DFT results

1. intermetallic Ti3IrRh2 (#123), (101) face, 8.4-Å-thick slab: MS-PBEl vacuum work function 3.50 eV
2. Rb2TaCl6 (rubidium tantalum chloride) (#225), (111) face, 5.7-Å-thick slab: DFT-LDA (remark: doubtful) vacuum work function 3.58 eV
3. LaCoGe2 (lanthanum cobalt germanide) (#63), (001) face, 8.4-Å-thick slab: HISS (remark: doubtful: the k-mesh, or the interpolation on it, may be too coarse) vacuum work function 3.96 eV
4. MnIr3 (P-6m2), (11-20) surface, 5.4 Å film: DFT (PBEsol) (remark: doubtful) vacuum work function 4.84 eV
5. intermetallic SrCa2Mg2Ga2 (#166), (11-20) face, 7.3-Å-thick slab: r2SCAN meta-GGA vacuum work function 3.23 eV
6. WGe2 (tungsten germanide) (#62), (001) face, 17.1-Å-thick slab: DFT (PBEsol) vacuum work function 4.14 eV
7. intermetallic WAl (#227), (111) face, 10.8-Å-thick slab: mBEEF vacuum work function 4.75 eV
8. intermetallic TaNi2Ga (#225), (110) face, 6.3-Å-thick slab: HSE06 hybrid DFT vacuum work function 4.50 eV
9. CaAg3In (I4mm), (100) surface, 8.2 Å film: N12 vacuum work function 3.39 eV
10. intermetallic SrZn3 (#12), (100) face, 10.6-Å-thick slab: DFT (PBEsol) vacuum work function 3.02 eV
11. Au, (11-20) face, 10.3-Å-thick slab: HSE06 hybrid DFT vacuum work function 4.87 eV [expt.: Au (Fm-3m): work function 5.1 eV (approximate)]
12. intermetallic Au2AgCuIn (#160), (11-20) face, 5.9-Å-thick slab: r2SCAN meta-GGA vacuum work function 4.44 eV